Zr₂HfTiO₈ (Immm, orthorhombic) (biaxially strained by +1.6% in the (001) plane, cell otherwise fixed) was studied in PET-MAD-S 1.6+D3(BJ) (machine-learned potential), where its energy difference ΔE with respect to the unstrained lattice equals 11.59 meV atom⁻¹ and its mean in-plane normal stress in the tension-positive convention equals 9.261 GPa.

Ag₄Cu₃In₃ (Amm2, orthorhombic) (at a pressure of 20 GPa) was studied in PBEsol, where its computed bandgap energy equals 0.00 eV.

Within r2SCAN, BN (F4̄3m, cubic) (at a pressure of 4.5 GPa) is found to have a low-frequency dielectric constant of 6.9. Experiment gives BN (cubic, F-43m) at ambient pressure a static permittivity of 7.1 (300 K, IR reflectivity).

Within PBE+D3, luzonite-type Ga₀.₇₅In₀.₂₅P is found to have a volume per atom of 22.1 Å3/atom.

HfSiC₂ (R3m, rhombohedral) was studied in LDA, where its wavenumber of the lowest-lying optical phonon at the Brillouin zone centre (negative if imaginary) equals 125.3 1/cm.

ordered Ge₀.₁₈₇₅Si₀.₈₁₂₅ (Pm, monoclinic) (+0.75% isotropic strain within the (001) plane) was studied in GFN1-xTB (tight binding) (remark: doubtful), where its effective mass of electrons equals 0.36 mₑ.

MnFe₂Al (I4/mmm, tetragonal) (at a pressure of 6 GPa) was studied in LDA, where its maximum local spin moment equals 1.981 Bohr magnetons.

Within LDA, Heusler Ru₂FeSn (-1.2% isotropic strain within the (001) plane) is found to have a computed bandgap energy of 0.00 eV.

CaIrO₂S (P4/mmm, tetragonal) was studied in PBE, where its volumetric mass density equals 6.308 g/cm³, its ⟨dNN⟩ equals 2.233 Å, its a equals 3.889 Å, its length of lattice vector c equals 5.158 Å and its mean bond length between the Ir site and its 4 nearest neighbours equals 1.945 Å.

Within revTPSS, a sheet of WMoO6 (+0.5% uniaxial strain along a shortest lattice vector) is found to have a computed minimum direct band gap of 2.276 eV.

Within MACE-MPA-0 (machine-learned potential), LaCo₂GeSi (I4mm, tetragonal) (-1.5% isotropic strain within the (110) plane) is found to have an energy difference ΔE with respect to the unstrained lattice of 5.413 meV atom⁻¹ and a mean in-plane normal stress in the tension-positive convention of -3.541 GPa.

Si₃CSn₂ (P3m1, trigonal) (+4.5% isotropic strain within the (0001) plane) was studied in SCAN, where its energy difference ΔE with respect to the unstrained lattice equals 45.47 meV atom⁻¹ and its mean in-plane normal stress in the tension-positive convention equals 7.100 GPa.